Simulation summary

Ni3B (Pnma) was studied in r2SCAN, where its shear modulus μ equals 90 GPa and its Young modulus equals 240 GPa. the Re-Tc compound Re2Tc (R-3m, #166) was studied in r2SCAN, where its ΔEf equals 0.01 eV per atom. cubic Laves phase ZrCo2 was studied in r2SCAN+DMFT at 600 K with a fixed double counting, where its DMFT-calculated visible light transmission (VLT) through a 10 nm metal layer equals 14 %, its paramagnetic gap from the DMFT optics calculation equals 0.0 eV, its ∫σ_DMFT(ω)dω/∫σ_band(ω)dω for ħω below 0.5 eV equals 97 %, its DMFT absorption coefficient at 5000 nm equals 29.1 per μm, its reflectivity at 5000 nm (DMFT) equals 86 % and its α_sol (flat surface, DMFT) equals 32.1 %. Within r2SCANh, Ba4Nb2WO12 (barium niobium tungsten oxide) (R-3m, #166) is found to have a magnetic moment of 0.00 Bohr magnetons per atom. Cu2CdSnTeS3 (Cm, #8) was studied in r2SCAN, where its lattice thermal conductivity along the most conductive direction at room temperature (BTE, r2SCAN) equals 4.73 W/mK. Sc2SeO6 (P212121) was studied in r2SCAN, where its cell volume per atom equals 11.1 A^3/atom. the Ca-Zn-Al compound CaZnAl3 (I4mm, #107) was studied in r2SCAN, where its B0 equals 67 GPa. Within spin-polarised G0W0@HSE06 (with PBEsol+U's spin-orbit coupling added), Na2Ni3O5 (sodium nickel oxide) (P-1, #2) (start: HSE06) is found to have a G0W0(HSE06) quasiparticle gap including SOC of 0.97 eV, a conduction band edge spin splitting (HSE06+G0W0 with SOC) of 0.00 eV and an E(lowest empty d) − E_CBM (G₀W₀/HSE06 + SOC) of 0.00 eV. Within r2SCAN, the Sc-Ti-Ru compound ScTiRu2 (Fm-3m, #225) is found to have a magnetic moment of 0.00 Bohr magnetons per atom. Li3FeF6 (R-3) was studied in r2SCAN (remark: the magnetic order is undecided), where its maximum local magnetic moment equals 4.02 Bohr magnetons, its magnetization equals 0.00 T and its energy gain of the FM state over the most stable alternative spin configuration equals -1 meV per magnetic atom. Cu2MgBr4 (copper magnesium bromide) (I-42m, #121) was studied in HSE06, where its magnetic moment equals 0.00 Bohr magnetons per atom. Within r2SCAN+U+rVV10, V3Si2O8 (P2_1/c, #14) is found to have a shear modulus μ of 78 GPa and a Young modulus of 197 GPa. BaRh2Si9 (C2/c) was studied in HSE06, where its theoretical minimum direct energy gap equals 0.56 eV, its density equals 4.81 g/cc and its formation energy ΔEcp relative to the most competing phases equals -2 meV atom⁻¹. Within r2SCAN, CaTi2N3 (P-3m1) is found to have a phonon-limited resistivity at room temperature along the most conductive direction (r2SCAN) of 56.38 uOhm cm, a ρ_max/ρ_min over crystal directions in r2SCAN of 2.20, a phonon contribution to the resistivity at 77 K (Ziman formula, r2SCAN meta-GGA) of 6.47 uOhm cm, a phonon-limited temperature coefficient of resistivity α (r2SCAN, 300 K) of 0.421 % per K, a Drude momentum relaxation time at room temperature calculated with r²SCAN of 4.7 fs and an intraband plasma energy at the r2SCAN level of 3.89 eV. InSbSe4 (P2/m, #10) was studied in r2SCAN+rVV10, where its shear modulus μ equals 18 GPa and its Young modulus equals 45 GPa. Sr2Hf7O16 (strontium hafnium oxide) (R-3, #148) was studied in HSE06 (remark: without LO-TO splitting), where its highest-frequency Γ mode without LO–TO splitting equals 794 cm-1.